With DFT-r2SCAN, we obtain for a neutral vacancy on the Ti sublattice (VTi) (site 2 of 3) in C4HfSiTi6 in P-6m2 (48-atom supercell, elemental reference states) a defect formation energy of 4.88 eV.

Calculations on a neutral Mo-on-Nb antisite (MoNb) in Mo7Nb in R-3m (molybdenum-rich, 32 atoms/cell) with DFT-HSE06 (remark: doubtful: it includes the strain energy of another functional's geometry) yield a defect formation energy of 0.06 eV.

Calculations on a neutral native Se interstitial (Se(i)) in PS3Se4Y8 in R-3m (32-atom supercell, elemental reference states) with MACE-MPA-0 (machine-learned potential) yield a defect formation energy of 2.47 eV.

With rVV10, we obtain for a neutral vacancy on the Te sublattice (VTe) (site 1 of 2) in Mo2SSeTe2 in Pm (36-atom supercell, elemental reference states) a defect formation energy of 2.22 eV.

With DFT-HSE06, we obtain for neutral interstitial Li (Li(i)) in BO5PPb in P3_121 (24-atom supercell, elemental reference states) a defect formation energy of 0.50 eV.

Calculations on a neutral Se-on-W antisite (Se(W)) (next to 6 S) in S6Se2VW3 in Imm2 (24-atom supercell, elemental reference states) with rVV10 yield a defect formation energy of 4.64 eV.

Calculations on a neutral Cd-on-Po antisite (CdPo) in CdPo in F-43m (cadmium-rich, 32 atoms/cell) with r2SCAN+rVV10 yield a defect formation energy of 2.41 eV.

Calculations on a neutral vacancy on the Cr sublattice (VCr) (next to 10 Al and 4 Cr) in AlCr in Pnma (aluminum-rich, 32 atoms/cell) with PET-OMat-S (machine-learned potential) yield a defect formation energy of 1.56 eV.